DFT results

* TiTaGe in P31m, trigonal, neutral missing Ta atom (v_{Ta}), 27 atoms per supercell: sX-LDA density of states within about 0.4 eV of the Fermi level 0.438 states/eV per atom
* La4AsTe7 in P-4m2, neutral Te interstitial, 24-atom cell: DFT-HSE06 (remark: doubtful) density of states within about 0.4 eV of the Fermi level 0.227 states/eV per atom
* SrPdAg4 in P-6m2, hexagonal, Zn incorporated on the Pd sublattice (Zn_{Pd}), 1 of 6 replaced: DFT-HSE06 (remark: doubtful) density of states within about 0.4 eV of the Fermi level 0.302 states/eV per atom
* W3Mo3Pt2 in P4mm, tetragonal, Ga incorporated on the Pt sublattice (Ga_{Pt}) (next to 4 Mo and 8 W), 1 of 8 replaced: rMS-RPBEl density of states within about 0.4 eV of the Fermi level 0.724 states/eV per atom
* D022 VAl3, Zr incorporated on the Al sublattice (Zr_{Al}) (site 2 of 2), 6.67% Zr doping: DFT-r2SCAN density of states within about 0.4 eV of the Fermi level 0.367 states/eV per atom
* Y2CrAgC in P4/mmm: DFT-r2SCAN density of states within about 0.4 eV of the Fermi level 0.419 states/eV per atom, spin polarisation near the Fermi level -5.84 %, largest spin moment on one atom 2.489 μB
* Pt5GaBi in P4/mmm, tetragonal: N12 density of states within about 0.4 eV of the Fermi level 0.431 states/eV per atom
* Ti3FeIr2 in P4/mmm, tetragonal: v2-sregTM density of states within about 0.4 eV of the Fermi level 0.771 states/eV per atom
* Pt7Ag in Fm-3m, cubic: DFT (LDA) density of states within about 0.4 eV of the Fermi level 1.201 states/eV per atom
* BaPdGeSi2 in I4mm, tetragonal, neutral Pd-on-Si antisite (Pd_{Si}), 45 atoms per supercell: DFT-PBEsol density of states within about 0.4 eV of the Fermi level 0.351 states/eV per atom
* WAl5 in P6_322, hexagonal: DFT-PBEsol density of states within about 0.4 eV of the Fermi level 0.176 states/eV per atom
* Fe5Sn in P-3m1, trigonal: DFT-HSE06 density of states within about 0.4 eV of the Fermi level 0.264 states/eV per atom, spin polarisation near the Fermi level -17.41 %, largest spin moment on one atom 3.042 μB
* Pt3Ag5 in R-3m, rhombohedral, neutral interstitial H atom (H_{i}), 32 atoms per supercell: HISS density of states within about 0.4 eV of the Fermi level 0.268 states/eV per atom
* enargite (Cu3AsS4), Mo incorporated on the As sublattice (Mo_{As}), 1 of 4 replaced: DFT-PBEsol density of states within about 0.4 eV of the Fermi level 0.309 states/eV per atom
* ZrPdIn5 in P4/mmm, tetragonal, Ni incorporated on the Pd sublattice (Ni_{Pd}), 1 of 4 replaced: DFT-HSE06 density of states within about 0.4 eV of the Fermi level 0.390 states/eV per atom
* HfZr4NbN6 in P3m1, trigonal, C incorporated on the N sublattice (C_{N}) (site 5 of 6), 1 of 18 replaced: DFT-r2SCAN density of states within about 0.4 eV of the Fermi level 0.317 states/eV per atom